[r²SCAN] SrPt3Ga6 (P21/m): volume = 19.1 Å3/atom
[r2SCAN+U] CoMgO5P (P-1): volume = 10.9 Å3/atom
[r²SCAN] Ag3Ga2Mg2 (Immm): volume = 18.0 Å3/atom
[r²SCAN] Al9CaMn (P63/mmc): volume = 17.8 Å3/atom
[r²SCAN] Ge3PdPt4Sr2 (P-4m2): volume = 19.7 Å3/atom
[r²SCAN] F6MgRb4 (R-3c): volume = 18.8 Å3/atom
[r²SCAN] Y2ScPt9 (P4/mmm): volume = 16.7 Å3/atom
[r²SCAN] Li8Se6U (R-3): volume = 20.1 Å3/atom